Calculated properties

1. HfGeSiN4 (#24): PET-OMAD-S (machine-learned potential) formation energy -0.95 eV/atom
2. PdCo3Ge2Si2 (#6): SevenNet-l3i5 (machine-learned potential) (remark: doubtful: it relaxed to a cell whose proportions differ from the given one's by over 8%) formation energy -0.39 eV/atom
3. ordered Si0.6Ge0.4 (#166): rVV10 formation energy 0.62 eV/atom
4. HfTa2Nb2C5 (#44): DFT (PBE) formation energy -0.72 eV/atom
5. Al3Nb3N8 (#174): DFT (PBEsol) (remark: doubtful: it includes the strain energy of another functional's geometry) formation energy -0.94 eV/atom
6. CsPbF3 (#161): vdW-DF-cx formation energy -2.72 eV/atom
7. Sc2AlN3 (#12), C2/m chemical order, 39% hetero-pairs: DFT (PBE) (remark: doubtful: it includes the strain energy of another functional's geometry) formation energy -1.59 eV/atom
8. ScAlSb2 (#156): DFT-LDA formation energy -0.27 eV/atom
9. MgCd2ZnSe4 (Cm): MACE-MPA-0+D3(BJ) (machine-learned potential) formation energy -0.76 eV/atom
10. ordered Hf0.5Ti0.5Cl4 (#3): DFT-LDA (remark: doubtful: it includes the strain energy of another functional's geometry) formation energy -1.90 eV/atom
11. Hf2SnSiO8 (#71): DFT (PBEsol) (remark: doubtful: it includes the strain energy of another functional's geometry) formation energy -2.81 eV/atom
12. EuCo4Al (#191): PBE+U formation energy -0.06 eV/atom
13. ScAlO3 (#140): DFT (PBE) (remark: doubtful: it includes the strain energy of another functional's geometry) formation energy -3.02 eV/atom
14. W2Re2Se7Te (#6): SCAN (remark: doubtful: it includes the strain energy of another functional's geometry) formation energy -0.23 eV/atom
15. TaSiC2 (#186): DFT (PBE) (remark: doubtful: it includes the strain energy of another functional's geometry) formation energy 0.09 eV/atom
16. Gd2SiMoO8 (#82): DFT (PBEsol) formation energy -3.00 eV/atom